* LiTlHfCl₆ (P-31c): r²SCAN+rVV10 shifted to the HSE06 gap real part of the refractive index at 589 nm with the electric field perpendicular to c 1.88, refractive index n in the crystallographic c direction at λ = 589 nm 1.91
* Ti2Ni2Ga (P4/mbm): r2SCAN G-modulus 74.0 GPa, Young's modulus (Y) 193 GPa, Poisson's ratio ν 0.30, D_calc 6.88 g cm⁻³, bulk modulus (K) 164 GPa, universal elastic anisotropy (AU) 0.11
* TaCrB₄ (Immm): r2SCAN highest spin moment in any atom-centred sphere 2.42 μ_B
* Sc₂Mg₈Ag (P4/mmm): r2SCAN (remark: metallic, and in good metals electrons carry most of the heat) K/μ 1.78, longitudinal wave velocity 5.58 km s⁻¹, transverse wave speed cT 3.16 km s⁻¹, average speed of sound 3.52 km s⁻¹, Debye temperature (ΘD) 370 K, glass limit of κ_lat 0.83 W m⁻¹ K⁻¹